second transition state in the aqueous cleavage of the Si-O bond of Si(OH)2-O in the ring Si(OH)2O(SiH2O) (a cluster model of strained SiO2) by HF with H3PO4, 3 further explicit waters, etchant at 1 mol/L, its parts already together, associative path; at this point: Si-O breaks and H transfer by ωB97M-V/SMD//B3LYP-D4 => Wiberg bond index (WBI) for the Si-O bond to the departing group 0.35, IAO charge on the central Si atom 1.92 e, q$_{IAO}$(leaving O) -0.97 e
Si(OH)$_3$-OC(O)CH$_3$ dissolved in water, before the bond indicated by the dash is attacked by ωB97M-V/SMD//B3LYP-D4 => Wiberg bond index (WBI) for the Si-O bond to the departing group 0.62, IAO charge on the central Si atom 1.97 e, q$_{IAO}$(leaving O) -0.71 e, highest occupied orbital eigenvalue ε$_H$ -10.875 eV, LUMO energy (may be a diffuse state) 0.649 eV